## wurtzite BeO (P63mc), Zn migration by the interstitial mechanism, path: the lowest for long-range travel within one plane, charge 0
HSE06 results
remark: not checked against measurements
migration energy ΔEm: 1.52 eV

## gas-phase reaction Ni(dmap)2 + CH3 → Ni(CH3N(CH3)CH2CH(CH2)O)(dmap) + CH4, dmap: 1-dimethylamino-2-propoxide
PW6B95-D3(BJ)//ωB97X-D3(BJ) results
remark: the same calculation in ωB97M-V missed its lab check on activation energies
298 K activation enthalpy for the doublet channel measured from the separated-reactant asymptote: 44.1 kJ/mol

## Si(OEt)4 adsorbed on bare β-Si3N4(0001), coverage 0.67 per nm², intact
ωB97M-V//r²SCAN+rVV10 results
remark: not checked against measurements; partly dissociated, with a bond stretched by over 18%; the surface is metastable, as it has a lower form
adsorption energy E_ads (negative = exothermic): -5.74 eV

## aqueous cleavage of the Sn-O bond of Sn(CH3)(OH)2-OSn(OH)2CH3 (a cluster model of a tin-oxo resist) by Cl⁻, 3 further explicit waters, etchant at 1 mol/L, a path on which the metal first binds the new group
r²SCAN-D4/SMD//B3LYP-D4 results
remark: this method missed its lab check; the metal has fewer neighbors than in many solids, so may react far more easily than its film; the metal may hold too few waters; ωB97M-V's barriers on metals are below measured ones; forms with a further bridge, which can be much lower, were left out
Gibbs free energy of activation ΔG‡ at 25 °C for the greatest climb from the reactants or any previously reached minimum: 28.0 kJ/mol
log10(k_Eyring/s⁻¹) per bond at 25 °C with 1 mol/L etchant: 7.9

## surface reaction RuF5* + AlH3* ⟶ AlH3F* + RuF4* on the Al/Ru-terminated RuAl(110) slab
rev-vdW-DF2 results
remark: this method missed its lab check; a lower minimum lies just before the saddle; the top lies below the separated reactants or products
activation energy relative to the separately adsorbed reactants: -0.15 eV

## Si, Te–vacancy pair (TeSi–VSi), charge 0, spin 1, about C3v symmetry, nucleus: Si with 4 Si at 2.36 Å, 3.95 Å from the atom with the most spin, mean of 3 alike
HSE06 results
remark: the ground state is unsure; the isotropic part lacks core polarization
smallest-magnitude principal value of the ²⁹Si hyperfine tensor: -6.85 MHz
intermediate-magnitude principal value of the ²⁹Si hyperfine tensor: -7.02 MHz
largest-magnitude principal value of the ²⁹Si hyperfine tensor: -11.4 MHz

## rutile (TiO2), Rh substitutional on Ti (RhTi), charge +2, spin 3/2, about C2 symmetry, nucleus: Rh with 6 O at 1.82 to 1.97 Å, part of the defect and with the most spin
PBEsol on HSE06 geometries results
remark: the ground state is unsure
integrated spin magnetization in the atom's Voronoi volume: 1.192 electrons

## insertion NbF5(g) + GeH2(g) → Nb(GeH2F)F4(g)
ωB97M-V//ωB97X-D3(BJ) results
Eckart tunneling coefficient of the highest-lying transition state at 100 °C: 1
Eckart tunneling coefficient of the highest-lying transition state at 200 °C: 1
Eckart tunneling coefficient of the highest-lying transition state at 300 °C: 1
Eckart tunneling coefficient of the highest-lying transition state at 400 °C: 1

## bare Co(0001), surface Co atom (bonded to 9 Co, and to Cl and Ge of the adsorbate; 0.1 Å above the adsorbate-free surface's top heavy atom; one of 2 alike) beside reacted GeCl4 (split into Ge (on Co) and 4 × Cl (on Co)), coverage 1.19 per nm²
RPBE ΔSCF on r²SCAN+rVV10 geometries results
remark: its lab check passed, but had no case like this; its calibration, in a metal, may not carry over; other products may be lower; about the mean of a spin-split line
Co 2p3/2 binding energy (referenced to the Fermi level, calibrated to one measured line): 778.10 eV

## TS(Ta(CH3O)5 + SiH4 → Ta(CH3O)4(SiH3) + CH3OH, gas-phase silylation), singlet path
ωB97X-D3(BJ) results
breaking tantalum–oxygen bond distance: 2.15 Å
order of the breaking tantalum-oxygen bond from Mayer analysis: 0.50
breaking hydrogen–silicon bond distance: 1.87 Å
order of the breaking hydrogen-silicon bond from Mayer analysis: 0.38
r_Ta–Si (forming bond): 2.94 Å
forming-bond Ta-Si Mayer BO: 0.49

## GaAs, N–Si defect pair (NAs–SiGa), charge 0, spin 1/2, about Cs symmetry, nucleus: Ga with 1 N at 2.14 Å and 3 As at 2.49 to 2.52 Å, 3.3 Å from the atom with the most spin
r²SCAN on HSE06 geometries results
remark: this charge is never the stable one; probably depends on the cell's size; rough, as it's sensitive to the k-mesh; the isotropic part lacks core polarization; in a test radical the isotropic part was over 25% off the all-electron value
isotropic hyperfine parameter a(⁶⁹Ga): 138 MHz
anisotropic part (A∥ − a_iso)/2 of the ⁶⁹Ga hyperfine interaction: 4.60 MHz

## a-InZnO (In:Zn = 1:5), O atom (of a hydroxyl; neighbours Zn at 1.97 Å (which has 4 O), Zn at 2.09 Å (4 O), Zn at 2.22 Å (5 O); H at 0.993 Å; 0.99 Å from the defect) at interstitial H (charge +1; as a hydroxyl; nearest metals Zn at 2.3 Å, Zn at 2.4 Å, Zn at 2.5 Å, Zn at 2.5 Å and Zn at 2.8 Å), 1 eV broadening, energy scale calibrated to ZnO's measured peak
r²SCAN with half a core hole results
remark: not checked against measurements; a learned potential made the glass
height of the only peak in the O K-edge absorption cross-section: 1.19 Mb

## a-InGaO (In:Ga = 2:1), Ga atom (bonded to 5 O; 3.84 Å from the defect) at an O vacancy (charge +2; the missing O was bonded to 2 In and 2 Ga; nearest metals In at 1.8 Å, Ga at 2.1 Å, In at 2.2 Å, Ga at 2.6 Å and Ga at 3.4 Å)
LAK on r²SCAN geometries results
remark: such values missed their lab check; a learned potential made the glass; includes a lasting rearrangement of the glass
nuclear quadrupole coupling constant C_Q of ⁷¹Ga: -16.4 MHz

## V_O–2H complex near the o-Hf0.5Zr0.5O2(100)/a-SiO2 interface, 5.9 Å into the orthorhombic Hf0.5Zr0.5O2 from interface 1
HSE06 results
remark: one site in one model; the passivant doesn't stay bonded at the defect; not checked against measurements
binding energy (positive if bound) relative to 2 free H atoms (Fermi level at the VBM of orthorhombic Hf0.5Zr0.5O2): 9.84 eV

## a-GaZnO (Ga:Zn = 1:5), Zn atom (bonded to 4 O; 3.53 Å from the defect) at an O vacancy (charge +2; the missing O was bonded to 2 Ga and 1 Zn; nearest metals Ga at 1.9 Å, Zn at 2.2 Å, Zn at 3.3 Å, Zn at 3.5 Å and Zn at 3.5 Å)
HSE06 on r²SCAN geometries results
remark: such values missed their lab check; a learned potential made the glass; includes a lasting rearrangement of the glass; the sign means little, as η is near 1
⁶⁷Zn NMR quadrupolar coupling parameter C_Q: -22.8 MHz

## c-BN, interstitial Si (Si(i))
HSE06 results
remark: a lower state may be missing; the guest may have taken a host atom's site; not converged with the cell's size; the host's gap may be too narrow; this method missed its lab check
acceptor ionization energy (0/−): 5.30 eV
(0/−) acceptor level below the conduction band: 0.49 eV